DFT results

bare Rh(111) surface, surface Rh atom (bonded to H and 9 Rh, and to S of the adsorbate; 0.1 Å above the adsorbate-free surface's top heavy atom) beside reacted MeSH (split into CH3S (on Rh) and H (on Rh)), θ = 1.01 nm⁻² / r2SCAN ΔSCF on r2SCAN+rVV10 geometries (remark: its lab check passed, but had no case like this; other products may be lower) / Rh 3d5/2 core-level binding energy (CLBE, Fermi-level reference, aligned to one measured peak) 307.11 eV / Rh 3d5/2 CLS relative to the substrate component -0.11 eV / initial-state contribution to the substrate-referenced rhodium 3d5/2 binding-energy shift -0.31 eV / final-state (screening) contribution to the Rh 3d5/2 binding energy shift from the substrate line 0.20 eV